Computed values

According to HSE06, Cs₂SiF₆ (Fm3̄m) has a theoretical largest eigenvalue gap in the neighborhood of the Fermi level of 9.096 eV and a theoretical E_LUMO − E_HOMO of 9.096 eV.